DFT results

antiperovskite Co3SnC (space group Pm-3m) / PBEsol / cell volume per atom 10.9 Å³/atom
Ba2AgSbO5 (space group Cmcm) / r2SCAN / cell volume per atom 15.9 Å³/atom
FeGeTe3 (space group R3m) / r²SCAN+rVV10 / cell volume per atom 25.9 Å³/atom
InBS3 (space group P-1) / r²SCAN+rVV10 / cell volume per atom 19.5 Å³/atom
Ni3Ga2Ge (space group P6/mmm) / r2SCAN / cell volume per atom 13.8 Å³/atom
Ru3V2O10 (space group P42/mnm) / r²SCAN+rVV10 / cell volume per atom 10.1 Å³/atom
CoBi3 (space group P2/c) / r²SCAN+rVV10 / cell volume per atom 27.5 Å³/atom
Zn3O2 (space group I-4m2) / r2SCAN / cell volume per atom 12.4 Å³/atom
Nb2Rh2B3 (space group Cm) / r2SCAN / cell volume per atom 11.3 Å³/atom
KTmAgO2 (space group P3) / r2SCAN / cell volume per atom 16.2 Å³/atom
YSi5 (space group P2/m) / r2SCAN / cell volume per atom 20.5 Å³/atom
ordered Sr0.5Ca0.5GeO3 (space group Pmn21) / r²SCANh / cell volume per atom 10.6 Å³/atom
Ho2CrO5 (space group Pnma) / r²SCAN+U / cell volume per atom 12.9 Å³/atom
TiSn3Sb5 (space group Pm) / r²SCAN+rVV10 / cell volume per atom 27.1 Å³/atom
Zn2ZrO4 (space group Pc) / r2SCAN / cell volume per atom 11.7 Å³/atom
TiV4W3 (space group P-4m2) / r2SCAN / cell volume per atom 14.8 Å³/atom